{"formula": "L-Mg2NF", "xc": "diffusion Monte Carlo on cohesion (with LDA's fixed nodes, against r2SCAN)", "change in cohesive energy on going from DFT to diffusion QMC [eV/atom]": -0.09}
{"formula": "ZrP2Se6", "sg": "No. 146", "xc": "diffusion Monte Carlo on cohesion (with LDA's fixed nodes, against r2SCAN+rVV10)", "change in cohesive energy on going from DFT to diffusion QMC [eV/atom]": -0.16}
{"formula": "(SOF3)(AsF6)", "sg": "No. 62", "xc": "diffusion Monte Carlo on cohesion (with LDA's fixed nodes, against r2SCAN+rVV10)", "change in cohesive energy on going from DFT to diffusion QMC [eV/atom]": -0.07}
{"formula": "barium strontium oxide (BaSrO2)", "sg": "No. 166", "xc": "diffusion Monte Carlo on cohesion (with LDA's fixed nodes, against r2SCAN)", "change in cohesive energy on going from DFT to diffusion QMC [eV/atom]": -0.14}
{"formula": "BaSr2(AsO4)2", "sg": "No. 166", "xc": "diffusion Monte Carlo on cohesion (with LDA's fixed nodes, against r2SCAN)", "change in cohesive energy on going from DFT to diffusion QMC [eV/atom]": 0.00}
{"formula": "sodium calcium chloride (NaCa2Cl5)", "sg": "No. 63", "xc": "diffusion Monte Carlo on cohesion (with LDA's fixed nodes, against r2SCAN)", "change in cohesive energy on going from DFT to diffusion QMC [eV/atom]": -0.03}
{"formula": "antifluorite K2Te", "xc": "diffusion Monte Carlo on cohesion (with LDA's fixed nodes, against r2SCAN)", "change in cohesive energy on going from DFT to diffusion QMC [eV/atom]": 0.11}
{"formula": "K3BAs2", "sg": "No. 15", "xc": "diffusion Monte Carlo on cohesion (with LDA's fixed nodes, against r2SCAN)", "change in cohesive energy on going from DFT to diffusion QMC [eV/atom]": 0.01}
{"formula": "NaPO3", "sg": "No. 2", "xc": "diffusion Monte Carlo on cohesion (with LDA's fixed nodes, against r2SCAN)", "change in cohesive energy on going from DFT to diffusion QMC [eV/atom]": -0.01}
{"formula": "PbSb2O6-type CaSb2O6", "sg": "No. 162", "xc": "diffusion Monte Carlo on cohesion (with LDA's fixed nodes, against r2SCAN)", "change in cohesive energy on going from DFT to diffusion QMC [eV/atom]": 0.10}
{"formula": "BeAl2SiN4", "sg": "No. 7", "xc": "diffusion Monte Carlo on cohesion (with LDA's fixed nodes, against r2SCAN)", "change in cohesive energy on going from DFT to diffusion QMC [eV/atom]": -0.02}
{"formula": "CaMgB2O5", "sg": "P21/c", "xc": "diffusion Monte Carlo on cohesion (with LDA's fixed nodes, against r2SCAN)", "change in cohesive energy on going from DFT to diffusion QMC [eV/atom]": -0.06}